First-principles data

* triclinic Ti₂Co₃NiSiGe₃ in #1, +2% axial strain in the [100] direction: r²SCAN a-axis length 5.283 angstrom, b-axis lattice constant 5.172 angstrom, unit-cell parameter c 5.623 angstrom, ρ 7.066 g cm⁻³, avg. NN distance rNN 2.343 angstrom, shortest Ti–neighbor distance in the first coordination shell 2.784 angstrom
* tetragonal ordered Hf₀.₂₅Zr₀.₂₅Ti₀.₅CuSi₂ in #107, strained +4.5% in shear between [110] and [001]: GGA-PBEsol electronic density of states near the Fermi level (within about 0.4 eV) 0.402 states/eV per atom, E_strain 10.70 meV atom⁻¹, τ 5.388 GPa
* monoclinic C₄H₈N₁₂S₆ in #14: PBEsol+D3(BJ) average electron effective mass 2.47 m_0
* orthorhombic HfMoW₂Si₄ in #47: r²SCAN formation energy per atom 0.03 eV/atom
* tetragonal Tl₄O₅Te in #87: GGA-PBEsol average electron effective mass 0.32 m_0
* rhombohedral ScTi₂VO₆ in #146: MS0 (remark: doubtful) largest single-site spin moment (m_max) 2.362 μ_B
* monoclinic ordered TiV₂Mo₀.₅W₀.₅Si₂ in #8: AM05 (remark: doubtful: it includes the strain energy of another functional's geometry) formation energy per atom -0.32 eV/atom
* trigonal MnNiSe₂O₈ in #164: PBEsol+U (remark: not the ground state) net magnetization 0.58 μ_B/atom
* orthorhombic LaPS in #62, -1.5% axial strain in the [100] direction: GGA-PBEsol (remark: doubtful: the gap is so narrow that the bands may be inverted) average electron effective mass 0.32 m_0
* Sn5Ge3O8 in I4mm: HSE calculated energy band gap 1.07 eV
* orthorhombic ScSiNO₂ in #74, lattice fixed to that of LuSiNO₂: TM calculated energy band gap 1.43 eV
* LaPtPb2 in P4/nmm: GGA-PBEsol ρ 11.85 g cm⁻³, avg. NN distance rNN 2.874 angstrom, a-axis length 4.504 angstrom, unit-cell parameter c 10.34 angstrom, average distance from the Pb site to its first coordination shell 2.990 angstrom
* TlMgSbBr6 in P312, at 2 GPa: v2-sregTM average electron effective mass 1.02 m_0
* tetragonal RbSrCl₃ in #127: vdW-DF-cx (remark: doubtful: it includes the strain energy of another functional's geometry) formation energy per atom -2.70 eV/atom
* orthorhombic Hf₂TaC₂N in #44: PET-MAD-S 1.6 (machine-learned potential) lowest ω_opt(Γ) (< 0 if imaginary) 108.3 cm-1
* tetragonal ordered Cd₀.₅Hg₀.₅Se in #123, 0.5 GPa: r²SCAN electronic density of states near the Fermi level (within about 0.4 eV) 0.378 states/eV per atom
* orthorhombic Nb₃B₄ in #71, +2.4% biaxial strain parallel to (010), zero out-of-plane strain: r²SCAN electronic density of states near the Fermi level (within about 0.2 eV) 0.288 states/eV per atom, E_strain 24.50 meV atom⁻¹, mean in-plane stress σ∥ (positive = tensile) 15.02 GPa
* orthorhombic Cr₂Au₅Si in #55: GGA-PBEsol (remark: not the ground state) net magnetization 0.90 μ_B/atom
* rhombohedral ordered KPbAs₀.₅P₀.₅ in #160: SevenNet-l3i5 (machine-learned potential) formation energy per atom -0.36 eV/atom
* tetragonal LuScSb in #139: r²SCAN electronic density of states near the Fermi level (within about 0.2 eV) 1.155 states/eV per atom, shear modulus (VRH average) 42.88 GPa, E_Hill 108.3 GPa, elastic stiffness constant C11 111.6 GPa, elastic stiffness constant C12 52.83 GPa, elastic stiffness constant C13 52.35 GPa
* trigonal CdZn₅Se₄Te₂ in #157: SevenNet-l3i5 (machine-learned potential) lowest ω_opt(Γ) (< 0 if imaginary) 41.96 cm-1
* BaNiSn2 in Cmcm: HISS volume per atom 25.7 Å³/atom
* monoclinic ZrNbSe₄ in #10, -3% axial strain in the [001] direction: LDA electronic density of states near the Fermi level (within about 0.2 eV) 0.459 states/eV per atom
* MgLaCu2Sb2 in P-3m1: HSE (remark: doubtful: it includes the strain energy of another functional's geometry) formation energy per atom -0.62 eV/atom
* tetragonal Hf₄CAs in #109: HSE calculated energy band gap 0.00 eV
* Ni6Pd2Sn3Sb in Pmm2: r²SCAN a-axis length 4.332 angstrom, b-axis lattice constant 5.074 angstrom, unit-cell parameter c 8.770 angstrom, ρ 8.983 g cm⁻³, avg. NN distance rNN 2.552 angstrom, shortest Sb–neighbor distance in the first coordination shell 2.615 angstrom
* tetragonal VPt in #129: r²SCAN electronic density of states near the Fermi level (within about 0.2 eV) 0.775 states/eV per atom, average vF 3.771 10⁵ m/s
* rhombohedral Bi₂SbGaS₆ in #160, 6 GPa: TPSSh calculated lowest direct bandgap 0.777 eV
* cubic Nb₇Ru in #229: MACE-MPA-0 (machine-learned potential) polycrystalline P-wave velocity 5.377 km/s, transverse elastic wave velocity in the polycrystal 2.231 km/s, Debye temperature from elastic constants 289.5 K
* Li4CdP2 in R-3m: r²SCAN calculated lowest direct bandgap 1.741 eV
* rock-salt YN in Fm-3m, +0.8% biaxial strain in the (110) plane: QSGW calculated energy band gap 1.36 eV [experiment: unstrained YN (Fm-3m): band gap = 1.5 eV]
* cubic Lu₃InC in #221: SCAN volume per atom 21.2 Å³/atom